First-principles data

Compound; Symmetry; Method; Rigidity modulus [GPa]; Elastic modulus [GPa]
Cs2I6Sn; Fm-3m, #225; r²SCAN+rVV10; 7; 19
inverse spinel CuGa2O4; Imma; r²SCAN+U+rVV10; 82; 217
TiTaW2; Fm-3m; r2SCAN; 83; 222
B20 CoGe; P2_13, #198; r2SCAN; 84; 213
Ba2LaO6Re; P-1, #2; r2SCAN; 28; 78
ErHoOs4; P6_3mc, #186; r²SCAN+rVV10; 52; 145
BiHf2LuPt3Sn2; P-4m2, #115; r2SCAN; 63; 164
Hf3Pt3GaSn2; Imm2; r2SCAN; 54; 146